* Si(111) with one Cl bonded to every outermost Si atom, etch step Cl(g) → Cl (on the site's own Si), with the surface's Si-Si and Si-Si (the named bond) parted (the first reaction of Cl• near the Si-Si back bond of (*Si)2SiCl2; once the site has reacted with 1 Cl2), simulation cell with a 1.15 nm² cross-section parallel to the surface: r2SCAN+rVV10 (remark: an adsorbed atom starts beneath the surface; includes the strain of a crowded layer) zero-point correction to the activation barrier (from the adsorbed state) -0.01 eV
* hydroxylated α-cristobalite SiO2(101) (4.9 OH/nm², single silanols), etch step (*O)3SiCl + Cl2(g) → (*O)2SiCl2 + *OCl (Cl2 breaking the Si-O back bond), computational cell spanning 1.63 nm² in the surface plane: r2SCAN+rVV10 zero-point correction to the activation barrier (from the adsorbed state) -0.02 eV, zero-point correction to the transition-state energy (relative to the separated reactants) 0.00 eV, zero-point correction to the adsorption energy before reaction 0.02 eV, zero-point correction to the reaction energy (from the separated reactants to the product) 0.01 eV
* otherwise adsorbate-free Si(111)-2×2 with adatoms, reaction H* + H* → H2(g) (recombinative desorption) at an adatom and the nearest rest atom (Si-H and Ge-H), cell cross-section 1.54 nm² parallel to the surface: r2SCAN+rVV10 zero-point correction to the activation barrier -0.13 eV, zero-point correction to the reaction energy (to the separated products) -0.16 eV